Simulation summary

Crystal & Symmetry & Case & Theory & Remark & E_vac − EF [eV] & lab value \\
\hline
C49 zirconium disilicide(001) surface & - & 9.2 Å film & LDA & - & 4.54 & ZrSi2 (Cmcm): work function = 3.9 eV (approximate mid-value of reported values) \\
Cu & Fm-3m & (001) surface, 3.6 Å film & PBEsol & - & 4.77 & work function = 4.6 eV (single crystal, (001) face) \\
V2MoRu & Fm-3m & (110) surface, 6.4 Å film & r²SCAN & - & 4.77 & - \\
WMoGe2 & - & (10-10) film, about 8 Å thick & PBE & - & 4.22 & - \\
In2CuIrSn2 & R-3m & (11-20) surface, 6.7 Å film & LDA & - & 4.62 & - \\
silicon carbide (SiC) & P63/mmc & (10-10)-oriented surface, 12.4 Å film & PBE+D3 & - & 5.90 & SiC (hexagonal, P63mc): work function = 4.4 eV (300 K) \\
Ti2CrN3 (titanium chromium nitride) & Immm & (010)-oriented surface, 8.3 Å film & HSEsol & doubtful: this k-mesh is coarse for a metal & 3.23 & - \\
ZrWTi2C4 (zirconium tungsten titanium carbide) & R-3m & (11-20)-oriented surface, 6.2 Å film & r²SCAN+rVV10 & - & 3.66 & - \\
Sn2Si2Ge3C(010) surface & Cm & 9.7 Å film & r²SCAN & - & 4.59 & - \\
intermetallic Mn3Ir(0001) surface & P63/mmc & 4.0 Å film & PBE & doubtful & 5.03 & - \\
Ta4InTe4Se4 & F-43m & (001) surface, 5.6 Å film & PBEsol & - & 4.60 & - \\
PtNiGe2 (platinum nickel germanide) & Pmn21 & (100)-oriented surface, 7.2 Å film & WC & - & 4.64 & - \\
MoSiC2(11-20) surface & P3m1 & 6.2 Å film & r²SCAN+rVV10 & - & 4.65 & - \\
delta-hafnium nitride(001) surface & - & 13.6 Å film & PBEsol & - & 2.34 & HfN (Fm-3m): work function = 3.7 eV \\
Ti2SiGe3 & C2 & (100) surface, 8.7 Å film & r²SCAN & - & 4.29 & - \\
TaPbS2 (tantalum lead sulfide) & P63/mmc & (11-20)-oriented surface, 8.4 Å film & PBEsol & - & 3.94 & - \\